Simulation summary

Within PBE0-D3(BJ)//ωB97X-D3(BJ), the gas-phase dissociative ionization e⁻ + BMe2(OiPr) → BMe2 + OiPr⁺ (rearranged) + 2 e⁻ (remark: not checked against measurements) is found to have a thermochemical threshold energy at 0 K of 11.31 eV.
Within harmonic transition-state theory on RPBE//rev-vdW-DF2, the conversion of adsorbed H$_{2}$O and adsorbed chlorine into adsorbed HCl and adsorbed OH on Al/Ni-terminated NiAl(110) (remark: a lower minimum lies just before the saddle) is found to have a log10 of the forward rate constant in s⁻¹ (200 °C, per site at unit coverages) of 7.8, a log10 of the forward rate constant in s⁻¹ (300 °C, per site at unit coverages) of 8.8 and a log10 of the forward rate constant in s⁻¹ (400 °C, per site at unit coverages) of 9.5.
gaseous BHEt⁺ (singlet, cation of: ethylhydridoboron) was studied in ωB97X-D3(BJ), where its B-H distance (center to ligand) equals 1.177 Å, its B-C distance (center to ligand) equals 1.460 Å and its C-B-H angle equals 180 degrees.
The reaction [C6H15O3Si]* + Ru(PhEt)(Et-chd) → [C6H15O3Si]Ru(PhEt)* + Et-chd (Ru(PhEt)(Et-chd) = (1-ethyl-1,4-cyclohexadiene)(ethylbenzene)ruthenium) at a full inhibitor layer of trimethoxy(propyl)silane (bound by Si(nPr)(OMe)3 → SiC6H15O3* + ½ H2; 1.9 per nm²), less one molecule per cell, on bare Ru(0001) surface (surface cell area 1.57 nm², p = 10 Pa) was studied in transition-state theory on rev-vdW-DF2//r2SCAN+rVV10 (remark: not checked against measurements; from a constrained structure, not a true saddle; the constraint may raise the top; with estimated vibrations), where its log10 of the rate constant of the reaction from the adsorbed state in s⁻¹ (250 °C) equals -23.3.
Within r2SCAN+rVV10, the reaction Ga-O-H* + HfCl4 → Ga-O-HfCl3* + HCl (next cycle's ligand exchange; following O-H* + GaMe3 → O-GaMe2* + CH4 and then O-GaMe2* + H2O → O-GaMe(OH)* + CH4 and then O-GaMe(OH)* + H2O → O-Ga(OH)2* + CH4; the grafted Ga is bonded to one O and one OH of the surface) on SiO$_{2}$(101) surface (α-cristobalite) bearing 4.9 OH/nm² as single silanols (surface cell area 1.63 nm²) (remark: not checked against measurements) is found to have an adsorption energy before reaction (negative if bound) of -1.78 eV, a reaction energy (from the separated reactants to the separated products) of -0.41 eV, a reaction energy (from the separated reactants to the separated products, at the best site found) of -0.47 eV, a reaction energy (from the separated reactants to the adsorbed products, before desorption) of -0.75 eV and a desorption energy of the gaseous product of 0.33 eV.
Within r²SCAN, Si-site Bi impurity at the 90-degree Shockley partial dislocation in silicon (Si) (Fd$\bar{3}$m, No. 227) (Burgers vector 1/6⟨112⟩, line along ⟨110⟩, glide plane (111), core structure: glide set, with the double-period reconstruction, one defect per 15.4 Å of line) is found to have a distance from Bi to its nearest atom (in the bulk, charge +1) of 2.62 Å and a Löwdin charge of Bi (in the bulk, charge +1) of 0.31 e.
the electron-induced dipolar dissociation of gaseous CrOCl$_{3}$ into O⁻ and CrCl$_{3}$⁺ was studied in CCSD(T)//ωB97X-D3(BJ) (remark: not checked against measurements; some of this molecule's thresholds have a large triples correction), where its thermochemical threshold energy at 0 K equals 13.09 eV.
Within PBEsol on r2SCAN geometries, an Au$_{Ti}$ center in TiAlN$_{2}$ (I4$_{1}$/amd, No. 141) (ordered phase of the alloy) (remark: not checked against measurements) is found to have a solution energy (against bulk Au and bulk Ti) of 8.27 eV.
Within r2SCAN+rVV10, α-PbO2-type TiO2 with 1 Sc for Ti and 1 F for O in 8 formula units (lowest arrangement found, stress-free) (remark: this method missed its lab check; these methods wrongly put other TiO2 phases below rutile; the α-PbO2-type cell's phonons weren't tested) is found to have an energy relative to the rutile phase of -17.0 meV per formula unit.
Within HSE06+rVV10 on r2SCAN+rVV10 geometries, Bi adatom on free-standing 1H-WSe$_{2}$ monolayer with a W monovacancy (adsorbed from above, 80-atom sheet supercell) is found to have a highest filled level relative to the vacuum (on the atom's side) of -4.87 eV and a lowest empty level relative to the vacuum (on the atom's side) of -3.97 eV.
Within r2SCAN-D4//PBE0-D3(BJ), the gas-phase reaction [Hf(OH)4]2 → 2 Hf(OH)4 (remark: not checked against measurements) is found to have a dissociation enthalpy at 298 K of 143.5 kJ/mol.
a threefold-coordinated N with a dangling bond (bonded to three Ga) near Si$_{3}$N$_{4}$/GaN interfaces on polar GaN faces (0.8 Å into the GaN from interface 2, the N face, (000-1), of GaN against Si3N4, total charge 0, reaction: N-H + H′2 → N-H′ + HH′) was studied in r2SCAN + harmonic transition-state theory (remark: one path at one site in one model; an end point may not be fully relaxed; more than one step, with one saddle converged; only H's modes are counted; no tunnelling; not checked against measurements), where its kinetic isotope effect on the reverse rate, hydrogen over deuterium (at 125 °C) equals 3.9 and its kinetic isotope effect on the reverse rate, hydrogen over deuterium (at 400 °C) equals 2.4.
Within ωB97M(2)//PBE0-D3(BJ), the gas-phase reaction Sn(iBu)4 → SnH(iBu)3 + Me2C=CH2 (remark: not checked against measurements) is found to have a reaction enthalpy at 298 K of 96.5 kJ/mol.
a rocksalt-structured MgO/BeO superlattice with (110) interfaces (alternating blocks of 1 and 1 cation layers, unstressed cell, SG P21) was studied in GGA-PBEsol (remark: not checked against measurements; the rock-salt cell is probably only metastable), where its lowest zone-center optical phonon (8-atom cell, no LO-TO splitting) equals 227 cm-1 and its highest zone-center optical phonon (8-atom cell, no LO-TO splitting) equals 918 cm-1.
the elementary step CH2CHC(O)CHCC* + O* → CHCHC(O)CHCC* + OH* on Rh(211) was studied in rev-vdW-DF2 (remark: this method missed its lab check), where its activation barrier from the separately adsorbed reactants equals 1.26 eV.
Within LAK on r2SCAN geometries, an O atom (neighbours In at 2.10 Å (which has 4 O), In at 2.10 Å (5 O), Zn at 2.12 Å (4 O), In at 2.18 Å (5 O); 2.77 Å from the defect) at an O vacancy (charge +1; the missing O was bonded to 4 In; nearest metals In at 1.9 Å, In at 2.1 Å, In at 2.1 Å, In at 2.5 Å and Zn at 3.2 Å) in amorphous InGaZnO_x (In/Ga/Zn molar ratio 5/1/3) (remark: not checked against measurements; a learned potential made the glass; the structure isn't a minimum in HSE06; it may ionize in a larger cell; this form is never the stable one in HSE06) is found to have an isotropic ¹⁷O hyperfine coupling of -63.8 MHz, a principal ¹⁷O hyperfine value (smallest in size) of -54.4 MHz, a principal ¹⁷O hyperfine value (middle in size) of -54.5 MHz and a principal ¹⁷O hyperfine value (largest in size) of -82.6 MHz.
ferroelectric t-PbTiO$_{3}$(001) (P4mm) between (001)-oriented platinum plates with no voltage across them (17 cation planes thick, ending in TiO2, fcc Pt strained to fit the film, abrupt single-domain model, with Sn in place of all the outermost cations at its top interface, polarized toward the top interface) was studied in PBEsol on r2SCAN+rVV10 geometries (remark: not checked against measurements; carriers spilled into the film in r2SCAN+rVV10, so barriers and fields reflect a pinned band edge, not the interface), where its shift of the top interface's electron barrier from the stoichiometric interface's equals 1.97 eV.
polar orthorhombic HfO$_{2}$ with both Sn substitution (6.25% of cation sites) and uncompensated O-site vacancies (3.12% of O sites) (zero external stress, random alloy modelled by one Hf$_{30}$Sn$_{2}$O$_{62}$ SQS) was studied in GGA-PBEsol (remark: not checked against measurements), where its Hill bulk modulus equals 190 GPa and its Hill shear modulus equals 101 GPa.
Within transition-state theory on rev-vdW-DF2//r2SCAN+rVV10, MoOCl4 adsorbed on bare Cu(111) surface (surface cell area 0.88 nm², p = 10 Pa) (remark: this method missed its lab check on desorption) is found to have a log10 of the equilibrium fractional coverage by the intact molecule, ignoring reactions (250 °C) of 0.0.
Zn on Ta's site in ferroelectric LiTaO3 (R3c) was studied in r²SCAN (remark: this charge state isn't settled), where its Bader charge of the Zn atom (defect charge +2) equals 1.37 e and its Bader charge of the Zn atom (defect charge -3) equals 1.42 e.
Within PBE0-D3(BJ) on r2SCAN+rVV10 geometries, the reaction Al-O + H2O → Al-OH + H-O of one molecule with one Al-O bond in non-crystalline Al$_{2}$SiO$_{5}$ (representative scissile bond of 1.81 Å, attacked Al center 4-fold coordinated by O, departing O 3-fold by Al, angled 110° and 115° from that bond) (remark: a learned potential made the glass) is found to have a calculated gap of the cell at Γ (before the molecule comes) of 6.62 eV and a calculated gap of the cell at Γ (with the molecule beside it, before it reacts) of 6.51 eV.
gaseous Mn(CO)4⁺ (quintet, cation of: tetracarbonylmanganese) was studied in B2GP-PLYP-D3(BJ)//ωB97X-D3(BJ) (remark: the singlet is spin-contaminated, so the true gap may differ much; a ground state's spin is unsure), where its electronic energy of the singlet relative to the quintet equals 0.12 eV.
Within r2SCAN with HSE06 band edges, Sb on Sr's site in Aurivillius-phase SrBi2Ta2O9 (Cmc21) (in the growth that favours it most, with chemical potentials relative to the elements of -0.14 eV for Sb and -5.01 eV for Sr) (remark: not checked against measurements) is found to have a formation energy with Fermi level at valence band top (charge +3) of -4.72 eV, a formation energy with Fermi level at valence band top (charge +2) of -2.85 eV, a formation energy with Fermi level at valence band top (charge +1) of -1.95 eV and a formation energy with Fermi level in mid gap of -0.06 eV.
The etch step (*Ge)3GeCl + H2O(g) → (*Ge)2GeCl(OH) + *GeH (H2O breaking the Ge-Ge back bond) on Ge(111), with one Cl on each top Ge atom (1.25 nm² cell) was studied in r2SCAN+rVV10 (remark: this method missed its lab check on barriers), where its activation barrier (from the adsorbed state) equals 2.21 eV, its transition-state energy (relative to the separated reactants) equals 2.06 eV, its reverse barrier equals 1.03 eV and its overall barrier (largest rise from any state to a later one) equals 2.21 eV.
Within LAK on r2SCAN geometries, a Zn atom (bonded to 4 O at 1.96 to 2.07 Å) in amorphous InGaZnO$_{4}$ (a-InGaZnO$_{4}$) (quenched structure 7, no defects) (remark: such values missed their lab check; a learned potential made the glass) is found to have a quadrupole coupling C_Q of ⁶⁷Zn of 24.0 MHz.
Within RPBE on r2SCAN+rVV10 geometries, Re (single atom) / free-standing pristine 1L 1T-PtSe$_{2}$ (remark: the same calculation in r2SCAN+rVV10 missed its lab check; may not be converged; a second code binds it more weakly) is found to have an energy relative to the free atom (at the transition state for passing through) of -2.63 eV.
Within B3LYP-D4/C-PCM, the second transition state in the aqueous cleavage of the Ge-N bond of Ge(OH)3-NHGe(OH)3 (a cluster model of the oxidised surface of a nitride of Ge) by acid hydrolysis with H3O⁺ (3 further explicit waters, etchant at 1 mol/L, associative path; at this point: Ge-N breaks and H transfer) is found to have a Ge-N distance (bond to the leaving group) of 2.936 Å and a magnitude of the imaginary frequency of 73 cm-1.
breakdown of CCHCHCC already adsorbed on molybdenum (321) into CHCHC* and C2* was studied in harmonic transition-state theory on rev-vdW-DF2 (remark: this method missed its lab check on barriers), where its log10 of the forward rate constant in s⁻¹ (200 °C) equals 2.0, its log10 of the forward rate constant in s⁻¹ (300 °C) equals 3.9, its log10 of the forward rate constant in s⁻¹ (400 °C) equals 5.3 and its log10 of the backward rate constant in s⁻¹ (300 °C, per site at unit coverages) equals 1.2.
the reaction WH$_{2}$F$_{2}$(g) + e⁻ → WH$_{2}$F⁺(g) + F(g) + 2e⁻ was studied in r2SCAN-D4//ωB97X-D3(BJ) (remark: not checked against measurements; a ground state's spin is unsure), where its thermochemical threshold energy at 0 K equals 14.39 eV.
V-phase Sc$_{2}$AlSi$_{2}$ (at the r2SCAN equilibrium geometry) was studied in HSE, where its product ρλ of resistivity and mean free path (constant mean free path, along a) equals 24.6 ×10⁻¹⁶ Ω m², its product ρλ of resistivity and mean free path (constant mean free path, along c) equals 20.0 ×10⁻¹⁶ Ω m² and its product ρλ of resistivity and mean free path (constant mean free path, from the conductivity's mean over directions) equals 22.9 ×10⁻¹⁶ Ω m².
Within r²SCAN, an O atom (bonded to 1 In, 1 Ga and 2 Zn; 3.25 Å from the defect) at interstitial H (charge +1; as a hydroxyl; nearest metals Ga at 2.4 Å, Zn at 2.5 Å, Zn at 2.8 Å, Zn at 2.9 Å and Zn at 2.9 Å) in amorphous InGaZnO_x (In/Ga/Zn molar ratio 1/3/2) (remark: such values missed their lab check; a learned potential made the glass) is found to have a quadrupole coupling C_Q of ¹⁷O of -3.64 MHz and a field-gradient asymmetry η of 0.58.
Within RPBE + defect scattering theory, molybdenum disilicide (MoSi$_{2}$) (I4/mmm, No. 139) (remark: not checked against measurements; this defect holds the excess only below a site fraction of about 4e-07 at 400 °C; only the initial slope, as a whole at.% may add far less; may not be converged with the cell's size) is found to have a residual resistivity per at.% of excess Mo (dilute limit, with Si vacancy as the compensating defect) of 579 μΩ cm.